Calculated properties

We ran RPBE on F at the (10-11)[1-210] symmetric tilt grain boundary in hcp Ru (one solute atom per 0.66 nm²) (remark: the same calculation in r2SCAN missed its lab check) and found that its minimum segregation energy over all sites, relative to a substitutional site in bulk Ru (negative if bound) is -0.70 eV.